Calculated properties

Q: What does hybrid DFT (HSE06) give for cubic niobium monocarbide (F-43m, #216)?
A: The theoretical VBM–CBM gap is 0.00 eV.
When NbC (phase not stated) is measured, the band gap is 0 eV (a metal, no gap).

Q: What does HISS give for tetragonal Fe2NiSn (P4/mmm, #123) (at the lattice parameters of Ir2NiSn)?
A: The theoretical VBM–CBM gap is 0.00 eV.

Q: What does hybrid DFT (HSE06) give for orthorhombic Ag2HgSiS2Te2 (Aem2, #39)?
A: The theoretical VBM–CBM gap is 1.59 eV.

Task: estimate the SCAN+rVV10 result for tetragonal TaFe6Ga (P4/mmm, #123).
Answer: theoretical VBM–CBM gap 0.00 eV